TaMnPt6 (space group No. 123) by PET-OMat-S (machine-learned potential) (remark: without LO-TO splitting) -> highest-frequency Γ mode without LO–TO splitting 185 cm⁻¹